DFT results

crystal	case	functional	remark	result
an O vacancy with added 2 H near the interface of SiO2 on Si(001) (model 2)	5.2 Å into the amorphous SiO2 from interface 1	HISS	one site in one model; not checked against measurements	passivation reaction energy (negative if exothermic) exchanging atoms with H2 molecules (Fermi level at mid-gap of Si) -1.64 eV
O vacancy with added H near the Al$_{2}$O$_{3}$/GaN(0001) interface	a-Al$_{2}$O$_{3}$/GaN(0001) Ga-face, interface 1, 1.1 Å into the a-Al$_{2}$O$_{3}$	r²SCAN	one site in one model; includes a wider rearrangement of the stack; a lower structure may be missing; not checked against measurements	passivation reaction energy (negative if exothermic) exchanging atoms with H2 molecules (Fermi level at mid-gap of GaN) -0.57 eV
(W_Ga + H) near the a-SiO$_{2}$/a-InGaZnO$_{4}$ interface (model 2)	within non-crystalline InGaZnO$_{4}$, 6.8 Å from interface no. 1	HISS	one site in one model; includes a wider rearrangement of the stack; an unsure charge correction; not checked against measurements	passivation reaction energy (negative if exothermic) exchanging atoms with H2 molecules (Fermi level at mid-gap of amorphous InGaZnO4) -1.74 eV
(V_O + 2H) defect near the interface of Al$_{2}$O$_{3}$ with the In$_{0.5}$Ga$_{0.5}$As(110) substrate	in a-Al$_{2}$O$_{3}$, 0.3 Å from In$_{0.5}$Ga$_{0.5}$As/Al$_{2}$O$_{3}$ interface 1 at the top In$_{0.5}$Ga$_{0.5}$As(110) surface	HSE	one site in one model; includes a wider rearrangement of the stack; not checked against measurements	passivation reaction energy (negative if exothermic) exchanging atoms with H2 molecules (Fermi level at mid-gap of In0.5Ga0.5As) 0.10 eV